DFT results

[transition-state theory on r2SCAN+rVV10 (no better than guessing on published processes)] bare Cu(111) versus amorphous Si3N4 with 4.3 NH2 and 4.3 NH per nm², initial uptake of tetrakis(tert-butoxo)hafnium after the inhibitor pyridine (100 Pa; a layer with a one-molecule gap in each cell wherever it stays), precursor at 10 Pa (remark: this method missed its lab check on sticking probabilities; first steps on ideal surfaces, not a film's selectivity; one patch of a glass that a learned potential made; the limits are for a further step that takes 1 s or no time; the slab has a lower form; this approach missed its lab check on selectivity; uptake on Cu(111) is rough): lower limit of log10 of the uptake rate on Cu(111) over that on Si3N4 (350 °C) = -1.1, upper limit of log10 of the uptake rate on Cu(111) over that on Si3N4 (350 °C) = 2.6